interstitial H near the interface of Al2O3 on Si(001), 7.9 Å into the Si from interface 2, the lower (001) face of Si against Al2O3, bonded to 2 Si at charge +1, bonded to 1 Si at charge -1; HSE06 (remark: one site in one model); shortest bond length of the H atom, to Si, charge state 0: 1.614 Å